GaAlIn₂Sb₂As₂ (Pm), 1 + 1 superlattice | PBEsol | mean distance from Ga to its 4 nearest neighbours 2.600 Å | mean distance from Al to its 4 nearest neighbours 2.609 Å
GaAlIn₂AsSb₃ (Pmm2), 1 + 1 superlattice | PBE | mean distance from Ga to its 4 nearest neighbours 2.696 Å
AlGaInAs₃ (Pc), 2 + 2 superlattice | PBEsol | mean distance from Ga to its 4 nearest neighbours 2.467 Å | mean distance from In to its 4 nearest neighbours 2.605 Å
GaAlO3 (Cm) | PBEsol | mean distance from Ga to its 4 nearest neighbours 1.890 Å
GaInN₂ (Cm) | PBEsol | mean distance from Ga to its 4 nearest neighbours 1.981 Å